formula  symmetry  case  method  remark  result
In3P2As  P3m1  -  PET-OMat-S (machine-learned potential)  without LO-TO splitting  highest-frequency Γ mode without LO–TO splitting 307 1/cm
SiGe  P-3m1  -  Tersoff (force field)  -  C44 50.13 GPa; Poisson's ratio (Hill) 0.232; theoretical Vickers hardness (H_v, empirical model) 8.508 GPa; isotropic aggregate V_P 6.407 km/s; shear sound speed (polycrystalline) 3.786 km/s; elastic-constant Debye temperature T_D 450.7 K
Ge5Si  P-3m1  -3% biaxial strain in the (0001) plane  Tersoff (force field)  -  V/N 21 Å3/atom
CdMgSSe  Cm  -  PET-OMat-S (machine-learned potential)  -  lowest optical phonon frequency at Γ (imaginary shown as negative) 41.72 1/cm
Mg2SiGeO6  R3  -  GGA-PBE  -  average electron effective mass 0.40 m_0
AsSbSeTe2  Imm2  -  GGA-PBE  -  crystallographic density D_x 6.278 g/cm^3; nearest-neighbor distance averaged over all atoms 2.942 Å; a-axis lattice constant 4.255 Å; b-axis lattice constant 6.046 Å; c-axis length 21.83 Å; mean As-site bond distance (CN = 6) 2.999 Å
Sr2CeWS6  P4/mmm  at p = 2 GPa  GGA-PBE  -  spin polarization near the Fermi level -1.17 %
CrTaN2  P4/mmm  -  AM05  -  magnetization M 0.6 μ_B/atom
Ni4GeSi3  R3  -  SevenNet-l3i5 (machine-learned potential)  -  V/N 12 Å3/atom
CdSe  Fm-3m  -  DFT-LDA  doubtful  density of states within about 0.2 eV of the Fermi energy 0.226 states/eV per atom
Mo7CrN8  P3m1  under biaxial strain of +3.6% in the (0001) plane, other dimensions fixed  WC  doubtful: the average over energy may be far from the value at the Fermi level itself, and can even change the other way  density of states within about 0.4 eV of the Fermi energy 0.442 states/eV per atom
NbWCo4  F-43m  -  GGA-PBEsol  -  magnetization M 0.1 μ_B/atom